ordered MoS0.5Se1.5 in P-3m1, under biaxial strain of +1.5% in the (0001) plane
functional: r2SCAN+D3(BJ)
reciprocal of the direction-averaged inverse hole effective mass: 0.866 mₑ